Computed values

r2SCAN with HSE06 band edges run on tetragonal AlInP2 [P-4m2], Pb-on-In substitution (Pb(In)), optimal growth conditions for doping, Pb at -0.04 eV and In at -0.7 eV on a chemical-potential scale where the pure elements are 0 (remark: not checked against measurements) finished: formation energy E_f of the defect with charge +1 for a Fermi level at the top of the valence band = -0.22 eV, formation energy E_f of the defect with charge 0 for a Fermi level at the top of the valence band = 1.21 eV, formation energy E_f of the defect with charge -1 for a Fermi level at the top of the valence band = 3.06 eV, ΔHf (EF = E_VBM + Eg/2) = 0.91 eV
PBEsol on HSE06 geometries run on wurtzite AlN [P6_3mc], defect pair of a H interstitial and a Zn-on-Al substitution (H(i)–Zn(Al)), charge -1, spin 1/2, about Cs symmetry, nucleus: H with 3 Al at 1.96 to 2.05 Å and 3 N at 2.07 to 2.14 Å, part of the defect and with the most spin (remark: this charge is never the stable one) finished: isotropic ¹H HFCC a_iso = 980 MHz, T(¹H) (A∥ = A_iso + 2T) = 0.92 MHz, N↑ − N↓ in the atom's Voronoi cell = 0.485 electrons
binary-encounter-Bethe (BEB) theory on G0W0 levels//ωB97X-D3(BJ) run on gaseous Si(NMe2)2(OEt), name: bis(dimethylamido)(ethoxo)silicon (remark: not checked against measurements) finished: Maxwellian electron-impact ionization rate coefficient at Te = 2 eV = 1.1e-15 m³/s, Maxwellian electron-impact ionization rate coefficient at Te = 3 eV = 7e-15 m³/s, Maxwellian electron-impact ionization rate coefficient at Te = 5 eV = 4e-14 m³/s, Maxwellian electron-impact ionization rate coefficient at Te = 10 eV = 2e-13 m³/s
LAK ΔSCF on r2SCAN geometries run on orthorhombic Hf0.5Zr0.5O2 sandwiched between two TiN(111) electrodes with 5.6 extra O/nm², Ti atom (bonded to 3 N at 2.00 to 2.09 Å, 1 F at 2.12 Å and 1 O at 2.19 Å; bonded to the added F; in the electrode's outer plane that the polarization points away from) at interstitial F (2.1 Å into the orthorhombic Hf0.5Zr0.5O2 from the electrode's outer plane that the polarization points away from) in a stack (remark: atoms' shifts narrowly missed their lab check; one small model of the interface; the oxide has a head-to-head domain wall) finished: Ti 2p3/2 XPS peak position in binding energy (EF = 0, calibrated to one measured peak) = 454.85 eV, shift in the titanium 2p binding energy from its average in the interior of the electrode in the structure without the defect = -0.17 eV
PBEsol ΔSCF on r2SCAN+rVV10 geometries run on clean (0001) surface of α-quartz SiO2, reconstructed into siloxane bridges, C atom (in C9H24HfN3; bonded to 3 H and N; one of 3 alike) of the adsorbed product of the step Hf(NEtMe)4 → Hf(NEtMe)3* + NEtMe*, surface coverage 0.70 nm⁻² (remark: its lab check passed, but had no case like this; the product may have lower forms) finished: C 1s binding energy (referenced to the vacuum level of the adsorbate-free surface, calibrated to one measured line) = 291.04 eV
r2SCAN meta-GGA run on amorphous oxide with a metal composition of In:Ga:Zn = 5:1:3, O atom (bonded to 1 In, 1 Ga and 2 Zn; 2.53 Å from the defect) at an O vacancy with one H 2.4 Å away (charge -1; as H on metal; the missing O was bonded to 2 In, 1 Ga and 1 Zn; the metals nearest to the vacant site are In at 1.5 Å, In at 1.8 Å, Zn at 2.6 Å, Ga at 2.9 Å and Zn at 3.7 Å) (remark: not checked against measurements; a learned potential made the glass; it may ionize in a larger cell; metals trap two of the electrons, and in HSE06 such forms are almost never as stable as charge +1; without the cell's charged background, about 0.2 eV higher per unit of positive charge; with the core hole its sign may differ) finished: O 1s XPS binding energy shift (initial-state approximation) referenced to the mean of all O sites in the defect-free film = 0.00 eV, ΔEB(O 1s, initial state) with respect to the same site in the defect-free cell = -0.27 eV
r2SCAN meta-GGA run on beta-Ga2O3, Mo-on-Ga substitution (Mo(Ga)), tetrahedral Ga site, charge state +1, 2 unpaired electrons finished: off-center displacement of Mo = 0.23 Å
r2SCAN meta-GGA run on amorphous oxide with a metal composition of In:Ga:Zn = 1:4:1, O atom (bonded to 1 In and 2 Ga; 2.26 Å from the defect) at an O vacancy with one H 3.1 Å away (charge -1; as H on metal; the missing O was bonded to 3 Ga; the metals nearest to the vacant site are Ga at 1.6 Å, Ga at 2.3 Å, Ga at 2.6 Å, Ga at 3.0 Å and Zn at 3.2 Å) (remark: such values missed their lab check; a learned potential made the glass; it may ionize in a larger cell; metals trap two of the electrons, and in HSE06 such forms are almost never as stable as charge +1; includes a lasting rearrangement of the glass) finished: ¹⁷O quadrupole coupling C_Q (eQV_zz/h) = 5.06 MHz, electric-field-gradient (EFG) asymmetry η = 0.53